Computed values

Crystal	Space group	Case	Method	Remark	Electron affinity [eV]
cesium tribromocuprate(II)	I4/mmm	(100) face, 3.7 Å film	DFT-HSE06	-	5.69
(110) K3In2Br5 surface	I4/mmm	6.5 Å film	HSEsol	-	1.78
(110) dicalcium nitride hydride surface	Fd-3m	8.8 Å film	r²SCAN+D3(BJ)	-	1.21
zirconium disulphide	R-3m	sheet, 2 layers	HSE06+D3	-	5.18
Hf2TiS4Se2	-	neutral Se antisite on the S site (SeS) (next to 2 Hf and 1 Ti) in a sheet, 27-atom cell	HSEsol	-	5.23
CuSn2GaO4	C2/m	(100) surface, 16.9 Å film	HISS	-	3.03
Al2B4N5P	R3	sheet, 2 layers	HSE06+D3	doubtful	4.04
(110) Pb4GeTe5 surface	I4	7.1 Å film	DFT-r2SCAN	-	3.35
(010) ordered Ga0.4Al0.6N surface	C2/m	8.2 Å film	HSEsol	-	2.17
ZnBi2F12	P-1	sheet, 1 layer	r²SCAN+D3(BJ)	-	7.82
K2ThAu2Te4	C2/m	(100) surface, 8.1 Å film	DFT-HSE06	-	3.66
(100) scandium sesquitelluride surface	Fddd	4.1 Å film	DFT-r2SCAN	-	4.23